r2SCAN+rVV10 gives BCl₃ on AlN(101̄0) with every top Al capped by one NH₂ and every top N capped by one H (coverage 1.08 × 10¹⁴ cm⁻², molecular state) a shortest B_ads–N_surf bond distance of 1.58 angstrom, a shortest H-bond distance r(H···Cl), surface N-H donor of 2.33 angstrom and a largest adsorption-induced change in B-Cl bond length of 0.132 angstrom.